r2SCAN+rVV10 with HSE06 band edges run on FePt(100)/InGa3N4(010) [wurtzite (11-20)] interface (remark: this method failed a lab check: a barrier's change between two metals on one substrate) finished: electron barrier height = 0.60 eV, hole barrier height = 1.59 eV
r2SCAN with HSE06 band edges run on Pd5B2/GaN(10-10) (remark: this method failed its lab check) finished: electron barrier height = 0.91 eV, hole barrier height = 2.25 eV
r2SCAN+rVV10 with HSE06 band edges run on As(0001)/1L ZrS3 (remark: this method failed a lab check: a barrier's change between two contacts, against spectra) finished: electron barrier height = 0.16 eV, hole barrier height = 1.864 eV
r2SCAN+rVV10 with HSE06 band edges run on YSb(100)/Ba2PbO4(001) interface (remark: this method failed a lab check: a barrier's change between two metals on one substrate) finished: electron barrier height = -0.03 eV, hole barrier height = 2.44 eV
r2SCAN with HSE06 band edges run on CoSn2/Si(111) (remark: this method failed its lab check) finished: electron barrier height = 0.64 eV, hole barrier height = 0.47 eV
r2SCAN+rVV10 with HSE06 band edges run on NiAl(110)/LaCrO3(100) interface (remark: this method failed a lab check: a barrier's change between two metals on one substrate) finished: electron barrier height = 2.12 eV, hole barrier height = 2.29 eV
r2SCAN with hybrid band edges run on Pr2Zr2O7 gate dielectric on 4H-SiC (remark: a learned potential made the glass; this method failed a lab check: barrier for electrons; 4f levels left out) finished: CBM of the insulator relative to the semiconductor = 0.337 eV
r2SCAN+rVV10 with HSE06 band edges run on ZrSiSe(001)/Y2Ti2O7(100) interface (remark: this method failed a lab check: a barrier's change between two metals on one substrate) finished: electron barrier height = 1.71 eV, hole barrier height = 2.79 eV